Simulation summary

According to r2SCAN meta-GGA, orthorhombic AlCoY (Cmcm, #63) has a mean atomic volume of 17.8 Å³ per atom.
According to r2SCAN meta-GGA, hexagonal Cu3Ir5 (P-6m2, #187) has a mean atomic volume of 13.4 Å³ per atom.
At the r2SCAN meta-GGA level, tetragonal Ca4LiGe3 (I4/mcm, #140) shows a mean atomic volume of 26.0 Å³ per atom.
According to r2SCAN meta-GGA, monoclinic KSeH (P21/m, #11) has a mean atomic volume of 25.8 Å³ per atom.
At the DFT (PBE) level, orthorhombic SnNb2Ti (Ama2, #40) shows a mean atomic volume of 18.6 Å³ per atom.
At the r2SCAN meta-GGA level, Li7Np2N6 (Cmmm) shows a mean atomic volume of 13.4 Å³ per atom.
At the r²SCAN+rVV10 level, hexagonal Rh3CsS4 (P6/mmm, #191) shows a mean atomic volume of 24.3 Å³ per atom.
According to r²SCAN+rVV10, monoclinic TiAuRbTe3 (P21/m, #11) has a mean atomic volume of 29.7 Å³ per atom.